- MnTiVSe4 (space group P1), Sn substituting for Ti, 1 in 4: HSE06 lattice constant a 7.154 Å, lattice constant b 7.355 Å, lattice constant c 7.423 Å, mean distance from the doped site to its 6 nearest neighbours 2.691 Å, change in volume per atom 2.995 %
- NaPZn (space group P6$_3$/mmc), neutral Na vacancy defect (VNa), 24-atom supercell, referenced to the pure elements: MACE-MPA-0 (machine-learned potential) formation energy 1.25 eV
- Mg2Cd3Zn3O8 (space group Pm), neutral O vacancy (site 2 of 8), 32-atom cell: DD-r2SCANH theoretical widest gap near the Fermi level 2.003 eV, theoretical gap between filled and empty levels 2.003 eV
- CuGe$_4$Ir$_3$Sr$_2$ (space group C222), Al substitutional on Ge (AlGe) (site 1 of 3), 1 of 12 replaced: vdW-DF-cx density of states within about 0.4 eV of the Fermi level 0.567 states/eV per atom
- (001) AlCaGa$_2$InIr surface (space group Pmma), 7.1 Å slab: HSE06 (remark: doubtful: it includes the strain energy of another functional's geometry) surface energy 1.10 J/m2
- Fe$_4$InTa (space group F-43m), neutral In-on-Ta antisite defect (InTa), 24-atom host supercell: PBEsol+DMFT largest lasting moment of a d shell in the paramagnet 1.405 μB, largest instantaneous moment of a d shell 2.175 μB
- LiLuTe$_2$ (space group P-3m1), neutral Li vacancy defect (VLi), 36-atom host supercell: PBEsol theoretical widest gap near the Fermi level 0.800 eV, theoretical gap between filled and empty levels 0.000 eV
- Co$_5$Nb$_4$Sb$_5$ (space group I-4), neutral Sb-on-Co antisite defect (SbCo) (8-fold site), 28-atom host supercell: r2SCAN+rVV10 theoretical widest gap near the Fermi level 0.445 eV, theoretical gap between filled and empty levels 0.000 eV
- LaRhGe (space group C2/m), (010) surface, 8.8 Å film: WC (remark: doubtful: it includes the strain energy of another functional's geometry) surface energy 1.56 J/m2
- C$_6$CaMg$_3$ (space group Pm): GLLB-SC theoretical band gap 2.76 eV
- BiGaO$_3$ (space group P2$_1$/c), neutral Ga vacancy defect (VGa), 40-atom host supercell: r2SCAN net spin moment of the cell 1 μB, largest spin moment on one atom 0.199 μB
- LaAu5Ga2Sn (space group P4/mmm), neutral Au vacancy (8-fold site), 36-atom cell: HISS density of states within about 0.4 eV of the Fermi level 0.319 states/eV per atom
- hexagonal OZr: r2SCAN+rVV10 (remark: doubtful: the average over energy may be far from the value at the Fermi level itself, and can even change the other way) density of states within about 0.4 eV of the Fermi level 0.052 states/eV per atom
- Co$_3$Pt$_5$ (space group P4/mmm): MEAM (force field) volume 13.9 Å³/atom
- MnAu2Al (space group P63/mmc), neutral Al vacancy, 32-atom cell: HISS density of states within about 0.4 eV of the Fermi level 0.231 states/eV per atom, spin polarisation near the Fermi level -1.84 %, net spin moment of the cell 36.6 μB, largest spin moment on one atom 4.643 μB
- C$_4$GaTi$_8$ (space group C2/m): r2SCAN-L density of states within about 0.4 eV of the Fermi level 0.598 states/eV per atom
- NiSSe (space group P2$_1$3): LDA density of states within about 0.4 eV of the Fermi level 0.683 states/eV per atom
- (101) Pd$_5$Rh surface (space group P4/mmm), 10.6 Å slab: MS-B86bl (remark: doubtful: it includes the strain energy of another functional's geometry) surface energy 1.84 J/m2
- AuLaSTe (space group R-3m), two-dimensional (2D) nanosheet, 2-layer slab: rVV10 cleavage energy 0.41 J/m2
- NiSi$_4$Ti$_2$Zr (space group Pm): PET-OMat-S (machine-learned potential) formation energy -0.58 eV/atom
- (100) AuBr$_6$Cs$_2$Mn surface (space group I4/mmm), 11.6 Å slab: PBEsol ionization energy 6.05 eV
- (100) AgCu$_6$ surface (space group Immm), 3.9 Å slab: HISS theoretical band gap 0.00 eV
- Ir$_3$Si$_5$Y$_2$ (space group C2/c), In substitutional on Si (InSi) (site 3 of 3), 1 of 20 replaced: HSE06 substitution energy 1.66 eV
- NaCuF3 (space group Pnma), (001) surface, 8.1 Å film: r2SCAN+D4 ionization energy 6.60 eV